cubic ScHfOs2 intermetallic (space group Fm-3m), (111) surface
functional: r2SCAN
surface energy: 2.83 J/m²